Calculated properties

| crystal | space group | expt. | method | result |
|---|---|---|---|---|
| BiPmNa₂S₄ | P2/m | - | r²SCAN | valence-band separation Ev1 − Ev2 0.82 eV |
| Ti2C | Pbcn | - | r²SCAN | unscreened free-carrier plasma energy ħω_p 2.50 eV; smallest principal value of unscreened ħω_p 1.98 eV; energy of the lowest plasmon mode 19.00 eV; solar energy absorption of an opaque layer 49 %; daylight transmittance of a 10 nm film 33 %; width of the photon-energy range with hyperbolic dispersion 0.00 eV |
| Pu₂RbCs₃Br₉ | C2/m | - | r²SCAN+U | shortest Pu–Br distance 2.85 Å; shortest Rb–Br distance 3.35 Å; shortest Cs–Br distance 3.84 Å |
| Au₆PdCr₂ | C2/m | - | r²SCAN | chromium 3d density of states at the Fermi energy per eV per chromium atom 0.41; palladium 4d density of states at the Fermi energy per eV per palladium atom 0.28; gold 5d density of states at the Fermi energy per eV per gold atom 0.070 |
| Co₃K₂Se₄ | Fmmm | - | r²SCAN | effective hole mass parallel to b 4.4 m_e; hole effective mass along the a axis 4.8 m_e |
| Li3GaGeO5 | Pna21 | - | r²SCAN | E_form -2.17 eV/atom |
| Y3ZnSi2 | Pnma | - | r²SCAN | E_form -0.73 eV/atom |
| C₉H₃FMn₂O₆ | C2/c | - | r²SCAN+rVV10 | shortest H–C distance 1.08 Å; shortest C–O distance 1.24 Å; nearest-neighbour spacing d(C–C) 1.39 Å; shortest Mn–O distance 2.03 Å; shortest Mn–F distance 2.13 Å |
| C₁₃H₁₆N₄O₅ | Cc | - | r²SCAN+rVV10 | E_form -0.36 eV/atom |
| CsRb3Cd2Ge2 | Pm | - | r²SCAN | r2SCAN Eg w/o SOC 0.42 eV |
| SnAgPtPd | F4̄3m | - | r²SCAN | interband ε2 at 3 eV 5.9; interband ε2 at 5 eV 6.1 |
| Tl2SeI2Br4 | I4/m | - | r²SCAN+rVV10 | hole effective mass in the ab plane 1.2 m_e; mh* (∥ c) 1.9 m_e |
| AuCu₃La₃ | Imm2 | - | r²SCAN | average QTAIM atomic volume of La 25.5 Å3; average QTAIM atomic volume of Cu 21.9 Å3; average QTAIM atomic volume of Au 27.0 Å3 |
| Al₂Pd₂Sr | I4/mmm | - | r²SCAN | interband ε2 at 0.5 eV 52; interband ε2 at 0.75 eV 44; interband ε2 at 1 eV 42; interband ε2 at 1.25 eV 34; interband ε2 at 1.5 eV 24; interband ε2 at 2 eV 7.2 |
| FeZnAc₂O₆ | C2/m | - | r²SCAN+U | Fermi-level density of states 0.12 per eV per atom |
| GaAuTi₄C₂ | P6̄m2 | - | r²SCAN | Fermi-level DOS including spin-orbit effects 0.68 per eV per atom |
| CoHoC₂ | Amm2 | - | r²SCAN | CIE 1976 lightness 65; CIELAB a* 5; color parameter b* -6; CIELAB chroma C* 7 |
| NbMnSr₂O₆ | Pnma | - | r²SCAN+U | E_form -3.02 eV/atom |
| EuAsO2Br | P21/m | - | r²SCAN | me*[010] 0.40 m_e; electron effective mass along a direction 3° from [101̄] 1.6 m_e; electron effective mass along a direction 4° from [101] 14 m_e |
| Mn₃Pb₅Cl₁₆ | Cm | - | r²SCAN+U+rVV10 | calculated energy gap 3.43 eV |
| MnSr₂O₄ | I4/mmm | ordered moment 2.42 μB (K2NiF4 type, for Mn, along c, neutron diffraction) | r²SCAN+U | largest spin magnetic moment in an atom-centered sphere 2.55 μ_B |
| SnBr₄ | P2₁/c | - | r²SCAN+rVV10 | m*_DOS (electrons) 0.73 m_e; effective density of states in the conduction band at room temperature 1.6e+19 cm^-3; ΔE to next CB 0.26 eV; hole effective mass 5.7 m_e; effective hole mass for density of states calculations 6.9 m_e; effective valence band density of states (300 K) 4.6e+20 cm^-3 |
| ZnCu₂Sc | Fm3̄m | - | r²SCAN | small-sphere absorption in water over the 400–700 nm range 28 μm²/μm³; small-sphere absorption in water over the 700–1350 nm range 4.3 μm²/μm³ |
| In₃K₂RbBr₆ | C2/m | - | r²SCAN+rVV10 | m*_DOS (electrons) 0.45 m_e; effective density of states in the conduction band at room temperature 7.6e+18 cm^-3; ΔE to next CB 0.44 eV; hole effective mass 7.5 m_e; effective hole mass for density of states calculations 10 m_e; effective valence band density of states (300 K) 8.3e+20 cm^-3 |